## Ag2GeS3 (space group P2_1/c, no. 14)
r2SCAN + spin-orbit coupling results
valence-band spin splitting Δ_v: 0.00 meV
spin-splitting parameter α of the valence band: 0.00 eV Å
conduction-band spin splitting Δ_c: 0.00 meV
spin-splitting coefficient α_CB: 0.00 eV Å

## Y2O2Te (space group P63/mmc)
r2SCAN + spin-orbit coupling results
valence-band spin splitting Δ_v: 0.00 meV
spin-splitting parameter α of the valence band: 0.00 eV Å
conduction-band spin splitting Δ_c: 0.00 meV
spin-splitting coefficient α_CB: 0.00 eV Å

## CdTc2O8 (space group P-3m1, no. 164)
r2SCAN + spin-orbit coupling results
valence-band spin splitting Δ_v: 0.00 meV
spin-splitting parameter α of the valence band: 0.00 eV Å
conduction-band spin splitting Δ_c: 0.00 meV
spin-splitting coefficient α_CB: 0.00 eV Å

## TlCaLaCl6 (space group P-31c, no. 163)
r2SCAN + spin-orbit coupling results
valence-band spin splitting Δ_v: 0.00 meV
spin-splitting parameter α of the valence band: 0.00 eV Å
conduction-band spin splitting Δ_c: 0.00 meV
spin-splitting coefficient α_CB: 0.00 eV Å

## C15H7BBr4F2N2 (space group C2/c)
r2SCAN + spin-orbit coupling results
valence-band spin splitting Δ_v: 0.00 meV
spin-splitting parameter α of the valence band: 0.00 eV Å
conduction-band spin splitting Δ_c: 0.00 meV
spin-splitting coefficient α_CB: 0.00 eV Å

## ordered Mg0.5Cd0.5I2 (space group R-3m, no. 166)
r2SCAN + spin-orbit coupling results
valence-band spin splitting Δ_v: 0.00 meV
spin-splitting parameter α of the valence band: 0.00 eV Å
conduction-band spin splitting Δ_c: 0.00 meV
spin-splitting coefficient α_CB: 0.00 eV Å

## CsGaHP3O10 (space group C2, no. 5)
r2SCAN + spin-orbit coupling results
valence-band spin splitting Δ_v: 1 meV
conduction-band spin splitting Δ_c: 0.00 meV

## Cs2TlHg2F7 (space group I4/mmm, no. 139)
r2SCAN + spin-orbit coupling results
valence-band spin splitting Δ_v: 0.00 meV
spin-splitting parameter α of the valence band: 0.00 eV Å
conduction-band spin splitting Δ_c: 0.00 meV
spin-splitting coefficient α_CB: 0.00 eV Å

## Sr6YRh(BO3)6 (space group R-3, no. 148)
r2SCAN + spin-orbit coupling results
valence-band spin splitting Δ_v: 0.00 meV
spin-splitting parameter α of the valence band: 0.00 eV Å
conduction-band spin splitting Δ_c: 0.00 meV
spin-splitting coefficient α_CB: 0.00 eV Å

## MgGaF5 (space group P212121)
r2SCAN + spin-orbit coupling results
valence-band spin splitting Δ_v: 1 meV
conduction-band spin splitting Δ_c: 0.00 meV

## CsBa2I5 (space group Immm, no. 71)
r2SCAN + spin-orbit coupling results
valence-band spin splitting Δ_v: 0.00 meV
spin-splitting parameter α of the valence band: 0.00 eV Å
conduction-band spin splitting Δ_c: 0.00 meV
spin-splitting coefficient α_CB: 0.00 eV Å

## MgGa2I8 (space group C2/m, no. 12)
r2SCAN + spin-orbit coupling results
valence-band spin splitting Δ_v: 0.00 meV
spin-splitting parameter α of the valence band: 0.00 eV Å
conduction-band spin splitting Δ_c: 0.00 meV
spin-splitting coefficient α_CB: 0.00 eV Å